compound & system & method & remark & thermodynamic transition level ε(0/-1) relative to the 4H-SiC valence band maximum [eV] & 0/-1 charge-transition level with respect to the 4H-SiC CBM, positive below it [eV] & 0/-1 trap level above the valence band edge of amorphous SiO$_2$ [eV] & E$_c$ − E(0/-1), amorphous SiO$_2$ [eV] & thermodynamic transition level ε(-1/-2) relative to the 4H-SiC valence band maximum [eV] & -1/-2 charge-transition level with respect to the 4H-SiC CBM, positive below it [eV] \\
\hline
a C vacancy near the interface of nitrided SiO2 on the polar faces of 4H-SiC & 1.3 Å into the 4H-SiC from interface 1, the Si face, (0001), of 4H-SiC against nitrided SiO2, at a site bonded to 4 Si & HSE06 & one site in one model; this method missed its lab check & 2.81 & 0.33 & 5.35 & 2.12 & 3.12 & 0.01 \\